Relaxed structures from a DFT study of SiC (F-43m); in biaxial tension in (111)

They can include metastable forms, forms that only their symmetry keeps from distorting, and reference structures, such as a clean host or a free molecule. Many lattices were held, and may come from another functional.

The crystal (SiC), relaxed in r2SCAN with its biaxial tensile strain held at 0.8% and its other strains free:
{"group": "R3m", "cell": {"a": 3.104, "c": 7.532}, "sites": [["C", "3a", 0, 0, 0.2503], ["Si", "3a", 0, 0, 0.9997]]}

The crystal (SiC), relaxed in r2SCAN with its biaxial tensile strain held at 2% and its other strains free:
{"group": "R3m", "cell": {"a": 3.141, "c": 7.516}, "sites": [["C", "3a", 0, 0, 0.2507], ["Si", "3a", 0, 0, 0.9993]]}

The crystal (SiC), relaxed in r2SCAN with its biaxial tensile strain held at 4% and its other strains free:
{"group": "R3m", "cell": {"a": 3.203, "c": 7.493}, "sites": [["C", "3a", 0, 0, 0.2511], ["Si", "3a", 0, 0, 0.9989]]}

The crystal (SiC), relaxed in r2SCAN with its biaxial tensile strain held at 6% and its other strains free:
{"group": "R3m", "cell": {"a": 3.264, "c": 7.472}, "sites": [["C", "3a", 0, 0, 0.2514], ["Si", "3a", 0, 0, 0.9986]]}

The crystal (SiC), relaxed in r2SCAN with its biaxial tensile strain held at 8% and its other strains free:
{"group": "R3m", "cell": {"a": 3.326, "c": 7.452}, "sites": [["C", "3a", 0, 0, 0.2516], ["Si", "3a", 0, 0, 0.9984]]}

The crystal (SiC), relaxed in r2SCAN with its biaxial tensile strain held at 10% and its other strains free:
{"group": "R3m", "cell": {"a": 3.387, "c": 7.434}, "sites": [["C", "3a", 0, 0, 0.2517], ["Si", "3a", 0, 0, 0.9983]]}

The crystal (SiC), relaxed in r2SCAN with its biaxial tensile strain held at 12% and its other strains free:
{"group": "R3m", "cell": {"a": 3.449, "c": 7.417}, "sites": [["C", "3a", 0, 0, 0.2518], ["Si", "3a", 0, 0, 0.9982]]}

The crystal (SiC), relaxed in r2SCAN with its biaxial tensile strain held at 14% and its other strains free:
{"group": "R3m", "cell": {"a": 3.51, "c": 7.402}, "sites": [["C", "3a", 0, 0, 0.2518], ["Si", "3a", 0, 0, 0.9982]]}

The crystal (SiC), relaxed in r2SCAN with its biaxial tensile strain held at 16% and its other strains free:
{"group": "R3m", "cell": {"a": 3.572, "c": 7.387}, "sites": [["C", "3a", 0, 0, 0.2518], ["Si", "3a", 0, 0, 0.9982]]}

The crystal (SiC), relaxed in r2SCAN with its biaxial tensile strain held at 18% and its other strains free:
{"group": "R3m", "cell": {"a": 3.634, "c": 7.374}, "sites": [["C", "3a", 0, 0, 0.2517], ["Si", "3a", 0, 0, 0.9983]]}

The crystal (SiC), relaxed in r2SCAN with its biaxial tensile strain held at 22% and its other strains free:
{"group": "R3m", "cell": {"a": 3.757, "c": 7.347}, "sites": [["C", "3a", 0, 0, 0.2516], ["Si", "3a", 0, 0, 0.9984]]}

The crystal (SiC), relaxed in r2SCAN with its biaxial tensile strain held at 24% and its other strains free:
{"group": "R3m", "cell": {"a": 3.818, "c": 7.333}, "sites": [["C", "3a", 0, 0, 0.2516], ["Si", "3a", 0, 0, 0.9984]]}

The crystal (SiC), relaxed in r2SCAN with its biaxial tensile strain held at 26% and its other strains free:
{"group": "R3m", "cell": {"a": 3.88, "c": 7.319}, "sites": [["C", "3a", 0, 0, 0.2515], ["Si", "3a", 0, 0, 0.9985]]}

The crystal (SiC), relaxed in r2SCAN with its biaxial tensile strain held at 20% and its other strains free:
{"group": "R3m", "cell": {"a": 3.695, "c": 7.36}, "sites": [["C", "3a", 0, 0, 0.2517], ["Si", "3a", 0, 0, 0.9983]]}

The crystal (SiC), relaxed in PBEsol with its biaxial tensile strain held at 0.8% and its other strains free:
{"group": "R3m", "cell": {"a": 3.107, "c": 7.537}, "sites": [["C", "3a", 0, 0, 0.2503], ["Si", "3a", 0, 0, 0.9997]]}

The crystal (SiC), relaxed in PBEsol with its biaxial tensile strain held at 2% and its other strains free:
{"group": "R3m", "cell": {"a": 3.144, "c": 7.519}, "sites": [["C", "3a", 0, 0, 0.2508], ["Si", "3a", 0, 0, 0.9992]]}

The crystal (SiC), relaxed in PBEsol with its biaxial tensile strain held at 4% and its other strains free:
{"group": "R3m", "cell": {"a": 3.206, "c": 7.49}, "sites": [["C", "3a", 0, 0, 0.2514], ["Si", "3a", 0, 0, 0.9986]]}

The crystal (SiC), relaxed in PBEsol with its biaxial tensile strain held at 6% and its other strains free:
{"group": "R3m", "cell": {"a": 3.268, "c": 7.465}, "sites": [["C", "3a", 0, 0, 0.2518], ["Si", "3a", 0, 0, 0.9982]]}

The crystal (SiC), relaxed in PBEsol with its biaxial tensile strain held at 8% and its other strains free:
{"group": "R3m", "cell": {"a": 3.329, "c": 7.442}, "sites": [["C", "3a", 0, 0, 0.2521], ["Si", "3a", 0, 0, 0.9979]]}

The crystal (SiC), relaxed in PBEsol with its biaxial tensile strain held at 10% and its other strains free:
{"group": "R3m", "cell": {"a": 3.391, "c": 7.42}, "sites": [["C", "3a", 0, 0, 0.2523], ["Si", "3a", 0, 0, 0.9977]]}

The crystal (SiC), relaxed in PBEsol with its biaxial tensile strain held at 12% and its other strains free:
{"group": "R3m", "cell": {"a": 3.452, "c": 7.4}, "sites": [["C", "3a", 0, 0, 0.2524], ["Si", "3a", 0, 0, 0.9976]]}

The crystal (SiC), relaxed in PBEsol with its biaxial tensile strain held at 14% and its other strains free:
{"group": "R3m", "cell": {"a": 3.514, "c": 7.381}, "sites": [["C", "3a", 0, 0, 0.2525], ["Si", "3a", 0, 0, 0.9975]]}

The crystal (SiC), relaxed in PBEsol with its biaxial tensile strain held at 16% and its other strains free:
{"group": "R3m", "cell": {"a": 3.576, "c": 7.364}, "sites": [["C", "3a", 0, 0, 0.2526], ["Si", "3a", 0, 0, 0.9974]]}

The crystal (SiC), relaxed in PBEsol with its biaxial tensile strain held at 18% and its other strains free:
{"group": "R3m", "cell": {"a": 3.637, "c": 7.347}, "sites": [["C", "3a", 0, 0, 0.2526], ["Si", "3a", 0, 0, 0.9974]]}

The crystal (SiC), relaxed in PBEsol with its biaxial tensile strain held at 22% and its other strains free:
{"group": "R3m", "cell": {"a": 3.761, "c": 7.314}, "sites": [["C", "3a", 0, 0, 0.2526], ["Si", "3a", 0, 0, 0.9974]]}

The crystal (SiC), relaxed in PBEsol with its biaxial tensile strain held at 24% and its other strains free:
{"group": "R3m", "cell": {"a": 3.822, "c": 7.297}, "sites": [["C", "3a", 0, 0, 0.2526], ["Si", "3a", 0, 0, 0.9974]]}

The crystal (SiC), relaxed in PBEsol with its biaxial tensile strain held at 26% and its other strains free:
{"group": "R3m", "cell": {"a": 3.884, "c": 7.279}, "sites": [["C", "3a", 0, 0, 0.2527], ["Si", "3a", 0, 0, 0.9973]]}

The crystal (SiC), relaxed in PBEsol with its biaxial tensile strain held at 20% and its other strains free:
{"group": "R3m", "cell": {"a": 3.699, "c": 7.331}, "sites": [["C", "3a", 0, 0, 0.2526], ["Si", "3a", 0, 0, 0.9974]]}

The crystal (SiC), relaxed in RPBE with its biaxial tensile strain held at 0.8% and its other strains free:
{"group": "R3m", "cell": {"a": 3.135, "c": 7.607}, "sites": [["C", "3a", 0, 0, 0.2503], ["Si", "3a", 0, 0, 0.9997]]}

The crystal (SiC), relaxed in RPBE with its biaxial tensile strain held at 2% and its other strains free:
{"group": "R3m", "cell": {"a": 3.173, "c": 7.591}, "sites": [["C", "3a", 0, 0, 0.2507], ["Si", "3a", 0, 0, 0.9993]]}

The crystal (SiC), relaxed in RPBE with its biaxial tensile strain held at 4% and its other strains free:
{"group": "R3m", "cell": {"a": 3.235, "c": 7.568}, "sites": [["C", "3a", 0, 0, 0.2511], ["Si", "3a", 0, 0, 0.9989]]}

The crystal (SiC), relaxed in RPBE with its biaxial tensile strain held at 6% and its other strains free:
{"group": "R3m", "cell": {"a": 3.297, "c": 7.545}, "sites": [["C", "3a", 0, 0, 0.2514], ["Si", "3a", 0, 0, 0.9986]]}

The crystal (SiC), relaxed in RPBE with its biaxial tensile strain held at 8% and its other strains free:
{"group": "R3m", "cell": {"a": 3.359, "c": 7.525}, "sites": [["C", "3a", 0, 0, 0.2516], ["Si", "3a", 0, 0, 0.9984]]}

The crystal (SiC), relaxed in RPBE with its biaxial tensile strain held at 10% and its other strains free:
{"group": "R3m", "cell": {"a": 3.421, "c": 7.507}, "sites": [["C", "3a", 0, 0, 0.2518], ["Si", "3a", 0, 0, 0.9982]]}

The crystal (SiC), relaxed in RPBE with its biaxial tensile strain held at 12% and its other strains free:
{"group": "R3m", "cell": {"a": 3.484, "c": 7.491}, "sites": [["C", "3a", 0, 0, 0.2518], ["Si", "3a", 0, 0, 0.9982]]}

The crystal (SiC), relaxed in RPBE with its biaxial tensile strain held at 14% and its other strains free:
{"group": "R3m", "cell": {"a": 3.546, "c": 7.477}, "sites": [["C", "3a", 0, 0, 0.2518], ["Si", "3a", 0, 0, 0.9982]]}

The crystal (SiC), relaxed in RPBE with its biaxial tensile strain held at 16% and its other strains free:
{"group": "R3m", "cell": {"a": 3.608, "c": 7.463}, "sites": [["C", "3a", 0, 0, 0.2518], ["Si", "3a", 0, 0, 0.9982]]}

The crystal (SiC), relaxed in RPBE with its biaxial tensile strain held at 18% and its other strains free:
{"group": "R3m", "cell": {"a": 3.67, "c": 7.451}, "sites": [["C", "3a", 0, 0, 0.2517], ["Si", "3a", 0, 0, 0.9983]]}

The crystal (SiC), relaxed in RPBE with its biaxial tensile strain held at 22% and its other strains free:
{"group": "R3m", "cell": {"a": 3.795, "c": 7.427}, "sites": [["C", "3a", 0, 0, 0.2516], ["Si", "3a", 0, 0, 0.9984]]}

The crystal (SiC), relaxed in RPBE with its biaxial tensile strain held at 24% and its other strains free:
{"group": "R3m", "cell": {"a": 3.857, "c": 7.415}, "sites": [["C", "3a", 0, 0, 0.2515], ["Si", "3a", 0, 0, 0.9985]]}

The crystal (SiC), relaxed in RPBE with its biaxial tensile strain held at 20% and its other strains free:
{"group": "R3m", "cell": {"a": 3.732, "c": 7.439}, "sites": [["C", "3a", 0, 0, 0.2517], ["Si", "3a", 0, 0, 0.9983]]}
